DFT results

Compound & Symmetry & System & Functional & Remark & Result \\
\hline
NbB2 (niobium diboride) & P6/mmm & Bi-for-Nb substitution & r²SCAN & not checked against measurements; the ideal crystal is unstable in this method & dissolution energy of Bi with elemental bulk Bi and Nb as reference states 8.88 eV \\
V2N (divanadium nitride) & P-31m & In-for-N substitution, the lowest of the inequivalent sites & RPBE on r2SCAN geometries & not checked against measurements & E_sol(In) vs. bulk In and N2 8.83 eV \\
ZrN (zirconium mononitride) & Fm-3m & Sc-for-Zr substitution, rich limits set by the pure elements or spontaneous vacancies, ignoring other compounds & RPBE on r2SCAN geometries & not checked against measurements & defect formation energy of dissolved Sc, Zr-rich chemical potentials, bulk Sc reference -1.00 eV; defect formation energy of dissolved Sc, N-rich chemical potentials, bulk Sc reference -2.97 eV \\
interstitial Ni in a bond-switching model of normal-density amorphous SiO2 & - & charge +2, Fermi level at mid-gap, mean over cells' lowest sites & r2SCAN+rVV10 on r2SCAN geometries & not checked against measurements; the glass is a bond-switching model & solution energy with bulk nickel as the reference state 3.98 eV; solution energy relative to an isolated Ni atom -0.87 eV \\